DFT results

According to r2SCAN meta-GGA, ScNbBeSi in Amm2 has a formation energy of -0.50 eV per atom.
At the r2SCAN with independent particles and HSE06's gap, at 589 nm level, Hg6(PF6)Te4F3 in P1 shows a birefringence at 589 nm, if that lies below the direct gap of 0.163 and a refractive index at 589 nm, if that lies below the direct gap of 2.10.
According to r2SCAN+rVV10, AlSeBr in No. 31 has a magnetic moment of 0.00 μB per atom.
When SeO2 (P42/mbc) is measured, the density is 4.161 g/cm³ (selenolite, tetragonal, 299 K, X-ray diffraction). At the r2SCAN meta-GGA level, downeyite (SeO₂) shows a density of 4.05 g/cm³, an energy above competing phases of -206 meV/atom and a cohesive energy of 3.44 eV/atom.